With r²SCAN+rVV10 shifted to the HSE06 gap, we obtain for rhombohedral RbLi₂PuCl₆ (R3̄, rhombohedral) an ordinary-ray index of refraction at a wavelength of 589 nm of 1.60 and a refractive index for 589 nm light polarised parallel to the c-axis of 1.58.

Calculations on monoclinic CsPb₂PuBr₈ (P2/m, monoclinic) with r²SCAN+rVV10 shifted to the HSE06 gap yield a RI at 589 nm (25° from the c axis) of 1.82, a nb(589 nm) of 1.89 and a refractive index for 589 nm light polarised at an angle of 26° to the a-axis of 1.90.

Calculations on triclinic K₂MnInCl₆ (P1̄, triclinic) with r²SCAN+U+rVV10 shifted to the HSE06 gap yield a refractive index at 589 nm for light polarized at 33° to b of 1.84, a refractive index for 589 nm light polarised at an angle of 56° to the a-axis of 1.86 and a RI at 589 nm (31° from the c axis) of 1.92.

With r²SCAN shifted to the HSE06 gap, we obtain for Bi14MoO24 (P1) a refractive index at 589 nm for light polarized at 16° to b of 2.36, a refractive index for 589 nm light polarised at an angle of 9° to the a-axis of 2.37 and a RI at 589 nm (19° from the c axis) of 2.38.

Calculations on tetragonal CdV₂O₄ (I4₁/a, tetragonal) with r²SCAN+U shifted to the HSE06 gap yield an ordinary-ray index of refraction at a wavelength of 589 nm of 2.17 and a refractive index for 589 nm light polarised parallel to the c-axis of 2.27.

With r²SCAN shifted to the HSE06 gap, we obtain for orthorhombic RbK₂CdF₅ (Immm, orthorhombic) a n (E ∥ a, λ = 589 nm) of 1.44, a nb(589 nm) of 1.43 and a refractive index for 589 nm light polarised parallel to the c-axis of 1.44.

Calculations on orthorhombic AgScSnS₃ (Cmcm, orthorhombic) with r²SCAN shifted to the HSE06 gap yield a n (E ∥ a, λ = 589 nm) of 4.20, a nb(589 nm) of 4.49 and a refractive index for 589 nm light polarised parallel to the c-axis of 3.54.

With r²SCAN+rVV10 shifted to the HSE06 gap, we obtain for monoclinic Rb₂Y₂PaTe₆ (C2/m, monoclinic) a refractive index at 589 nm normal to the ab plane of 2.29, a n (E ∥ a, λ = 589 nm) of 2.57 and a nb(589 nm) of 2.57.

Calculations on trigonal NaLiNpBr₆ (P3̄1c, trigonal) with r²SCAN+rVV10 shifted to the HSE06 gap yield an ordinary-ray index of refraction at a wavelength of 589 nm of 1.93 and a refractive index for 589 nm light polarised parallel to the c-axis of 1.91.

With r²SCAN+rVV10 shifted to the HSE06 gap, we obtain for monoclinic Rb₂CeTe₃ (C2/m, monoclinic) a nb(589 nm) of 2.39, a refractive index for 589 nm light polarised at an angle of 5° to the a-axis of 2.50 and a principal refractive index at 589 nm (axis nearly normal to the ab plane) of 2.59.

With r²SCAN+rVV10 shifted to the HSE06 gap, we obtain for tetragonal Rb₂Li₂TiSe₄ (P4₂/mcm, tetragonal) an ordinary-ray index of refraction at a wavelength of 589 nm of 2.26 and a refractive index for 589 nm light polarised parallel to the c-axis of 2.25.

Calculations on monoclinic ZnGe₂VO₆ (P2₁/c, monoclinic) with r²SCAN+U shifted to the HSE06 gap yield a nb(589 nm) of 1.88, a refractive index for 589 nm light polarised at an angle of 50° to the a-axis of 1.90 and a RI at 589 nm (37° from the c axis) of 1.91.

Calculations on trigonal SbTeAt (P3m1, trigonal) with r²SCAN+rVV10 shifted to the HSE06 gap yield an ordinary-ray index of refraction at a wavelength of 589 nm of 5.30 and a refractive index for 589 nm light polarised parallel to the c-axis of 5.05.

Calculations on tetragonal Ca₂TiO₄ (I4/mmm, tetragonal) with r²SCAN shifted to the HSE06 gap yield an ordinary-ray index of refraction at a wavelength of 589 nm of 2.11 and a refractive index for 589 nm light polarised parallel to the c-axis of 2.15.

With r²SCAN+U shifted to the HSE06 gap, we obtain for monoclinic CuFeAsO₆ (C2/c, monoclinic) a RI at 589 nm (21° from the c axis) of 3.06, a nb(589 nm) of 3.44 and a refractive index for 589 nm light polarised at an angle of 15° to the a-axis of 3.56.

Calculations on BaCa2Ge3O9 (P-1) with r²SCAN shifted to the HSE06 gap yield a refractive index at 589 nm for light polarized at 26° to b of 1.76, a RI at 589 nm (8° from the c axis) of 1.77 and a refractive index for 589 nm light polarised at an angle of 20° to the a-axis of 1.79.

Calculations on orthorhombic Rb₂CuBrCl₃ (Aea2, orthorhombic) with r²SCAN+rVV10 shifted to the HSE06 gap yield a n (E ∥ a, λ = 589 nm) of 2.02, a nb(589 nm) of 2.02 and a refractive index for 589 nm light polarised parallel to the c-axis of 1.87.

With r²SCAN shifted to the HSE06 gap, we obtain for tetragonal Sr₂ZrO₂S₂ (I4/mmm, tetragonal) an ordinary-ray index of refraction at a wavelength of 589 nm of 2.23 and a refractive index for 589 nm light polarised parallel to the c-axis of 2.38.

With r²SCAN shifted to the HSE06 gap, we obtain for hexagonal Ca₂CuZn₂As₃ (P6₃/mmc, hexagonal) an ordinary-ray index of refraction at a wavelength of 589 nm of 3.96 and a refractive index for 589 nm light polarised parallel to the c-axis of 3.69.

With r²SCAN shifted to the HSE06 gap, we obtain for orthorhombic PtF₄ (Fdd2, orthorhombic) a n (E ∥ a, λ = 589 nm) of 2.01, a nb(589 nm) of 2.00 and a refractive index for 589 nm light polarised parallel to the c-axis of 1.89.

With r²SCAN shifted to the HSE06 gap, we obtain for La2O2(O2) (C2/m) a RI at 589 nm (44° from the c axis) of 1.96, a nb(589 nm) of 1.96 and a refractive index for 589 nm light polarised at an angle of 36° to the a-axis of 2.05.

Calculations on monoclinic C₂H₃MnN₉O (P2₁/c, monoclinic) with r²SCAN+rVV10 shifted to the HSE06 gap yield a refractive index for 589 nm light polarised at an angle of 19° to the a-axis of 1.60, a nb(589 nm) of 1.90 and a RI at 589 nm (45° from the c axis) of 1.93.

Calculations on orthorhombic Rb₄PbP₂Se₈ (Ibam, orthorhombic) with r²SCAN shifted to the HSE06 gap + spin-orbit coupling yield a n (E ∥ a, λ = 589 nm) of 2.48, a nb(589 nm) of 2.65 and a refractive index for 589 nm light polarised parallel to the c-axis of 2.55.

With r²SCAN+rVV10 shifted to the HSE06 gap, we obtain for C15H12BF4N3O (P-1) a refractive index for 589 nm light polarised at an angle of 43° to the a-axis of 1.52, a RI at 589 nm (20° from the c axis) of 2.08 and a refractive index at 589 nm for light polarized at 26° to b of 2.23.